r2SCAN+rVV10 predicts that chlorine-modified β-Si3N4(10-10), obtained from the clean surface by replacing 1.5 N/nm² with 3 Cl apiece (simulation cell with a 1.32 nm² cross-section parallel to the surface) (remark: a rebuilt layer, which a real surface needn't reach; from a provisional projection) has a mean ICOHP of the intact back bonds to N before the modification (surface Si bonded to 1 Cl of the added atoms) of -8.17 eV and a mean ICOHP of the intact back bonds to N after the modification (surface Si bonded to 1 Cl of the added atoms) of -8.36 eV.